Formula	Space group	Functional	Result
trigonal MgPt<sub>2</sub>Si<sub>2</sub>Sr	P-3m1	r²SCAN+SOC	electronic density of states near the Fermi level (within about 0.2 eV) 0.355 states/eV per atom
tetragonal CuNi<sub>5</sub>	P4/mmm	rVV10+SOC	electronic density of states near the Fermi level (within about 0.2 eV) 1.450 states/eV per atom; largest on-site spin moment 0.649 μB; maximum on-site orbital magnetic moment (absolute value) 0.046 μB
cubic HfNiRuSc	F-43m	GGA-PBEsol	electronic density of states near the Fermi level (within about 0.2 eV) 0.675 states/eV per atom; average Fermi velocity 4.479 10⁵ m/s; G<sub>Hill</sub> 58.44 GPa; Young's modulus (Voigt–Reuss–Hill average) 156.7 GPa; C<sub>11</sub> 224.1 GPa; C<sub>12</sub> 133.3 GPa
rhombohedral CoGe<sub>2</sub>NiSi<sub>2</sub>	R3m	HSE06	electronic density of states near the Fermi level (within about 0.2 eV) 0.154 states/eV per atom